1. LaAuBi (space group P6₃/mmc), Pd atom occupying an Au lattice site, substituted fraction x = 1/12: PBEsol energy of substitution -0.11 eV
2. ordered RuGe₀.₁₂₅Si₀.₈₇₅ (space group P4/mmm), neutral Si vacancy (site 3 of 5), supercell of 32 atoms: HSE06 mean density of states in a window of roughly ±0.4 eV centred on E_F 0.159 states/eV per atom